Computed values

formula	symmetry	functional	long-wavelength refractive index	optical permittivity ε$_{opt}$	index of refraction at 589 nm	static electronic birefringence	birefringence Δn at 589 nm	V-number
NaBiP$_{4}$O$_{12}$	P2$_{1}$/c, monoclinic	r²SCAN shifted to the HSE06 gap + spin-orbit coupling	1.70	2.89	1.72	0.049	0.053	43